DFT results

## PdCo8 in I4/mmm
HSE results
remark: doubtful: the cell isn't fully relaxed
V/N: 12 Å3/atom

## ordered K0.5Rb0.5AgO2 in Amm2
LDA results
ΘD (elastic): 233.3 K